orthorhombic AlMnTa [#74] / DFT-r2SCAN / volume 15 Å^3/atom
monoclinic BiIn2BaSb [#10] / r²SCAN+rVV10 / shear modulus 21 GPa / Young's modulus of elasticity 53 GPa
Al3BO6 [P-1], (110) surface / DFT-r2SCAN / ionization potential (IP) 6.8 eV
orthorhombic IrNi2Cr [#51] / DFT-r2SCAN / volume 12 Å^3/atom